Crystal	Space group	System	Functional	Remark	Enthalpy relative to the I4/mmm structure [meV/atom]
mercury(I) iodide	#186	external pressure of 0.5 GPa	GGA-PBEsol	doubtful: it includes the strain energy of another functional's geometry	279.8